TaNb2Rh3 (P4/mmm) by HSE12 -> density of states within about 0.4 eV of the Fermi level 0.620 states/eV per atom